Calculated properties

rhombohedral GaInZnO4 in R3m, Pt at the Ga position (Pt_Ga), ordered supercell, q = 0, 1 unpaired e⁻, 1×10²⁰ defects/cm³, averaged over all directions by PBEsol (partly with r2SCAN force constants) + T-matrix and Boltzmann transport (remark: the same calculation in r2SCAN missed its lab check; leaves out scattering by the defect's spin or reorientation; the real, disordered material conducts heat much less well) → lattice contribution to thermal conductivity at 300 K including boundary scattering with Lb = 20 nm 4.36 W/mK, lattice contribution to thermal conductivity at 300 K including boundary scattering with Lb = 100 nm 6.61 W/mK, lattice contribution to thermal conductivity at 300 K including boundary scattering with Lb = 1000 nm 9.97 W/mK